Simulation summary

When the (20-1) surface of Zr3Fe (space group C2/m) (ending in Zr over ZrFe) is calculated with DFT (r2SCAN), the surface energy γ is 1.79 J/m². We ran r2SCAN with HSE06 band edges on a S vacancy defect in GeS2 (germanium disulfide) (space group I-42d) (in the growth that favours it most) and found that its defect formation energy of the +2 charge state for EF at the valence band edge is -0.72 eV, its defect formation energy of the +1 charge state for EF at the valence band edge is 0.71 eV, its defect formation energy of the 0 charge state for EF at the valence band edge is 0.98 eV, its defect formation energy of the -1 charge state for EF at the valence band edge is 3.27 eV and its defect formation energy of the -2 charge state for EF at the valence band edge is 5.86 eV.